hydroxylated monoclinic HfO2(001), with 7.6 bridging OH per nm², Sn atom (in C6H18N3Sn; bonded to 3 N, and to 3 O of the surface) of the adsorbed product of the step O-H* + Sn(NMe2)4 → O-Sn(NMe2)3* + HNMe2, coverage 0.95 per nm² by r2SCAN+rVV10 (remark: the product may have lower forms) => minimum Sn–N bond length 2.07 Å, longest Sn–N bond length 2.14 Å, minimum adsorbate–substrate bond length d(Sn–O) 2.12 Å, d_max(Sn–O_surf) 2.28 Å, vertical offset Δz from the highest non-H atom of the pre-adsorption surface 1.2 Å